Calculated properties

trigonal In4TeSe3 (P3m1, trigonal) | r2SCAN+rVV10 | crystal density: 5.50 g cm⁻³ | energy relative to competing phases: 15 meV atom⁻¹ | atomization energy per atom: 3.23 eV atom⁻¹
monoclinic bismuth tantalate (BiTaO4) (C2/c, monoclinic) | r2SCAN+D3 | summed width of the hyperbolic frequency windows: 525 cm^-1 | minimum optical vibrational frequency: 29 cm^-1
AgSbSeS (F-43m) | r²SCAN | enthalpy of formation: -0.20 eV atom⁻¹
zirconium tin carbide MAX phase | GGA-PBEsol | ρ_max/ρ_min over crystal directions: 1.79 | phonon-limited electrical resistivity at 300 K in the lowest-resistivity direction: 14.62 μΩ·cm | electrical resistivity of a square nanowire 8 nm wide at 300 K: 27.6 μΩ·cm
tetragonal SrNdON (P4/mmm, tetragonal), temperature: 600, doping: 20 | scattering in proportion to the density of states in r2SCAN with spin-orbit coupling | thermopower at 600 K for electron doping of 10²⁰ cm⁻³ in the DOS scattering model: -48 μV/K | thermoelectric power for 10²⁰ holes/cm³ at 600 K in the DOS scattering model: 85 μV/K
orthorhombic Ba3Ga2N4 (Pnna, orthorhombic) | r²SCAN | ε(0): 27.9
orthorhombic SrCuScSe3 (Cmcm, orthorhombic) | HSE | enthalpy of formation: -1.67 eV atom⁻¹
monoclinic CuBO2 (Cc, monoclinic) | HSE | enthalpy of formation: -1.70 eV atom⁻¹